compound, space group, case, theory, remark, ²⁷Al isotropic hyperfine coupling constant [MHz], ²⁷Al dipolar hyperfine coupling b (A_∥ = a_iso + 2b) [MHz]
wurtzite AlN, P6_3mc, "Si-vacancy pair (SiAl–VAl), charge +1, spin 3/2, about C1 symmetry, nucleus: Al with 4 N at 1.87 to 1.89 Å, 1.88 Å from the atom with the most spin", r2SCAN on HSE06 geometries, the ground state is unsure; the isotropic part lacks core polarization, -9.77, 0.30
α-Al2O3, R-3c, "Pd replacing Al (PdAl), charge -1, spin 1, about C3 symmetry, nucleus: Al with 6 O at 1.84 to 2.01 Å, 2.8 Å from the atom with the most spin, mean of 3 alike", DD-PBE0 on HSE06 geometries, the isotropic part lacks core polarization, -2.79, 0.69